rSCAN gives B2 CoGa a mean density of states in a window of roughly ±0.2 eV centred on E$_{F}$ of 0.627 states/eV per atom and an average electron speed at the Fermi level of 2.521 10⁵ m/s. SCAN predicts that SrPtAs [P63/mmc] has a mean density of states in a window of roughly ±0.2 eV centred on E$_{F}$ of 0.539 states/eV per atom.